DFT results

| Compound | Symmetry | Method | Result |
|---|---|---|---|
| Ca2CuRuO6 | P21/c | r²SCAN+U | Cu 3d PDOS per atom integrated over occupied states 9.0; occupied Cu 3d band center relative to the valence band maximum -4.79 eV; Ru 4d PDOS per atom integrated over occupied states 5.5; occupied Ru 4d band center relative to the valence band maximum -4.68 eV; O 2p PDOS per atom integrated over occupied states 5.0; occupied O 2p band center relative to the valence band maximum -3.02 eV |
| intermetallic MnNiPdGa | F-43m, No. 216 | r²SCAN | PDOS(EF) of manganese 3d orbitals per eV per atom of Mn 0.31; PDOS(EF) of nickel 3d orbitals per eV per atom of Ni 0.87; PDOS(EF) of palladium 4d orbitals per eV per atom of Pd 0.32; PDOS(EF) of gallium 4s orbitals per eV per atom of Ga 0.063; PDOS(EF) of gallium 4p orbitals per eV per atom of Ga 0.47 |
| intermetallic Y2IrGa3 | Cm, No. 8 | r²SCAN | interband imaginary permittivity ε″ at 3 eV 14; interband imaginary permittivity ε″ at 5 eV 7.8 |
| LuAuS2 | P63/mmc | r²SCAN+rVV10 shifted to the HSE06 gap | theoretical energy difference ΔE (absorption onset minus band gap) 1.08 eV; absorption threshold for vertical transitions at α = 10 μm⁻¹ 3.65 eV; direct-transition absorption coefficient α(589 nm) 0.00 per μm; ideal solar cell efficiency for a 0.5 μm thick absorber with direct absorption only 0.7 % |
| K2MnH9 | P-62m | r²SCAN + spin-orbit coupling | hole-band spin splitting 0.00 meV; SOC-induced conduction-band spin splitting 0.00 meV |
| C10H7BrN2 | P2_1/c, No. 14 | r²SCAN+rVV10 | electron effective mass m* 3.00 m_e |
| strontium indium phosphide (Sr3InP3) | Cmce, No. 64 | HSE | theoretical min. direct gap 1.43 eV; theoretical Eg (with SOC) 1.43 eV |
| intermetallic RhPd2PtSn2 | Pmc2_1, No. 26 | r²SCAN | density of states at the Fermi energy including spin-orbit interaction 0.23 per eV per atom |
| C22H30CuN4O14S2 | P-1 | r²SCAN+rVV10 | C 2p PDOS per atom integrated over occupied states 2.7; occupied C 2p band center relative to the valence band maximum -5.55 eV; O 2p PDOS per atom integrated over occupied states 4.9; occupied O 2p band center relative to the valence band maximum -4.11 eV; S 3p PDOS per atom integrated over occupied states 1.5; occupied S 3p band center relative to the valence band maximum -7.10 eV |
| ZnAlPSe | R3m, No. 160 | r²SCAN | G-modulus 40.9 GPa; elastic modulus (E) 104 GPa; Poisson's ratio (μ) 0.27; ρ 3.91 g/cm³; B 77.3 GPa; universal anisotropy index A^U 0.62 |
| NiAuGa2Te4 | I-4 | r²SCAN+rVV10 | bare plasma frequency ωpl 1.27 eV; root-mean-square Fermi velocity 2.76 ×10⁵ m/s; figure of merit ρ0λ 99.1 ×10⁻¹⁶ Ω m²; plasma frequency along the direction where it is lowest 1.19 eV; largest intraband plasma frequency 1.31 eV; product of bulk resistivity and mean free path (ρ0λ) along the optimal axis 96.6 ×10⁻¹⁶ Ω m² |
| intermetallic Nb2CoRh | P4/mmm, No. 123 | r²SCAN | ε1 at 633 nm -5.1; imaginary part of the dielectric function at 633 nm 32 |